{"formula": "BaFe2S3", "sg": "Cmcm", "case": "(110) surface, 20.3 Å film", "xc": "GGA-PBE", "remark": "doubtful", "density of states within about 0.2 eV of the Fermi level [states/eV per atom]": 0.589}